Computed values

DFT-r2SCAN predicts that zirconium impurity at the (10-12)[1-210] symmetric tilt boundary in hexagonal close-packed ruthenium (area per solute atom of 0.69 nm²) (remark: this method missed its lab check) has an impurity segregation energy from substitutional solution in bulk ruthenium, energetically most favourable site (negative if bound) of -1.01 eV.